First-principles data

When Ag4MnVO6 (C2/c) is calculated with PBE+U, the formation energy is -1.22 eV/atom.